HSE06 gives the (100) surface of strontium indium iodide SrIn2I4 (space group C2/m, No. 12) (12.2 Å thick layer) a calculated smallest direct gap of 3.285 eV.

PBEsol+DMFT gives CsCl-type InRh (space group Pm-3m, No. 221) a largest lasting moment of a d shell in the paramagnet of 0.084 μB and a largest instantaneous moment of a d shell of 1.143 μB.

rMS-RPBEl predicts that Ni at the Si position (NiSi) in hafnium silicide Hf3Si2 (space group P4/mbm, No. 127) (on 1 of 12 sublattice sites) (remark: doubtful: it includes the strain energy of another functional's geometry) has a substitution energy of 1.33 eV.

PBEsol predicts that a neutral Co vacancy (VCo) in barium cobalt oxide BaCoO2 (space group P3121, No. 152) (36 atoms per supercell, pure elements as reference) has a formation energy of -0.22 eV.

PBEsol predicts that Fe at the Ir position (FeIr) (4-fold site) in magnesium iridium aluminum boride Mg2Ir5AlB2 (space group P4/mbm, No. 127) (on 1 of 20 sublattice sites) has a density of states within about 0.4 eV of the Fermi level of 0.357 states/eV per atom, a spin polarisation near the Fermi level of -10.30 %, a net spin moment of the cell of 1.1 μB and a largest spin moment on one atom of 1.137 μB.

WC predicts that intermetallic Ir8In (space group I4/mmm, No. 139) has a density of states within about 0.2 eV of the Fermi level of 1.170 states/eV per atom.

SG4 predicts that the (100) surface of Sr2Pd2Ga (space group Fdd2) (7.6 Å film) (remark: doubtful: it includes the strain energy of another functional's geometry) has a surface energy of 0.98 J/m2.

N12 gives As at the S position (AsS) (site 4 of 4) in SnW2S4Se2 (space group P1, No. 1) (on 1 of 16 sublattice sites) (remark: doubtful: it includes the strain energy of another functional's geometry) a substitution energy of 1.19 eV.

r²SCAN gives Mg2RuIn (space group Cmcm) a density of states within about 0.4 eV of the Fermi level of 0.530 states/eV per atom.

SevenNet-l3i5 (machine-learned potential) predicts that the (11-20) surface of magnesium silver germanide Mg4Ag3Ge (space group R-3m, No. 166) (7.0 Å thick layer) has a surface energy of 0.60 J/m2.

PBEsol predicts that V2Au3 (space group P4/nmm) (remark: doubtful) has a bulk modulus of 180 GPa.

MS1 predicts that Pb substituting for Bi in Ba5Bi2P (space group P-1) (1 in 8) has a density of states within about 0.4 eV of the Fermi level of 0.506 states/eV per atom.

HSE06 predicts that Sb at the As position (SbAs) (site 3 of 3) in lanthanum copper gold arsenide La2Cu3AuAs4 (space group C222, No. 21) (on 1 of 12 sublattice sites) has a substitution energy of 0.17 eV.

BEEF-vdW predicts that the titanium vanadium carbide Ti2VC3 (space group I4/mmm, No. 139) has a formation energy of -0.73 eV/atom.

PBEsol gives Al substituting for Si in Rh2AgSi (space group P4/mmm) (1 in 8) a density of states within about 0.4 eV of the Fermi level of 0.516 states/eV per atom.

GW (G₀W₀@r²SCAN) predicts that the lithium silver oxide Li5AgO4 (space group C2/m, No. 12) has a median energy of the optical transitions of 7.383 eV.